Calculated properties

Compound; Symmetry; System; Functional; Result
trigonal WTaS2Te2; P3m1; biaxially strained by -1.2% in the (0001) plane; r2SCAN+D3(BJ); average volume per atom 21.6 Å3/atom
monoclinic In2Se; C2/m; biaxially strained by -2.4% in the (100) plane; PBEsol; "electronic density of states near the Fermi level (within about 0.2 eV) 0.244 states/eV per atom; total energy per atom referenced to zero strain 3.627 meV/atom; average in-plane stress (tensile positive) -0.710 GPa"